Computed values

HSE predicts that a substitutional aluminum dopant in diamond-cubic germanium (Fd-3m, No. 227) (net charge -1 e) has an on-site IFC of Al (isotropic) of 11.0 eV/Å².